First-principles data

Q: What does LDA give for CrB₄ (chromium tetraboride) (space group Immm) ([100] axis strained uniaxially by -0.8%)?
A: The density of states within about 0.2 eV of the Fermi level is 0.090 states/eV per atom, the energy relative to the unstrained cell is 0.700 meV/atom and the uniaxial stress, positive in tension is -3.852 GPa.

Task: estimate the LDA result for PdRuAs (space group P4/nmm).
Answer: density of states within about 0.2 eV of the Fermi level 1.192 states/eV per atom

Q: What does optB88-vdW give for AlTiIrNb (space group F4̄3m) (remark: not the ground state)?
A: The density of states within about 0.2 eV of the Fermi level is 0.981 states/eV per atom, the mean Fermi velocity is 2.417 10⁵ m/s, the spin polarisation near the Fermi level is -3.17 % and the largest spin moment on one atom is 1.233 μB.

Q: What does AM05 give for SnSi3CGe3 (space group P3m1)?
A: The density of states within about 0.2 eV of the Fermi level is 0.056 states/eV per atom.

Task: estimate the SCAN result for BaSrHfNbO6 (space group F-43m).
Answer: density of states within about 0.2 eV of the Fermi level 0.238 states/eV per atom

Task: estimate the r²SCAN+SOC result for Rh₂MgSrGe₂ (space group P3̄m1) (at the lattice parameters of CaMgRh₂Ge₂).
Answer: density of states within about 0.2 eV of the Fermi level 0.510 states/eV per atom

Q: What does N12 give for tetragonal Mn3Ge (space group I4/mmm) (remark: not the ground state)?
A: The density of states within about 0.2 eV of the Fermi level is 0.770 states/eV per atom, the mean Fermi velocity is 2.607 10⁵ m/s, the spin polarisation near the Fermi level is -13.59 % and the largest spin moment on one atom is 1.727 μB.
In the lab, it shows an ordered moment of 1.9 μB (D0_22, for Mn, 298 K, composition Mn3.4Ge, site II).

Q: What does HSE06 give for CaCdSn (space group P63mc) (on the lattice of SrCdSn)?
A: The density of states within about 0.2 eV of the Fermi level is 0.070 states/eV per atom.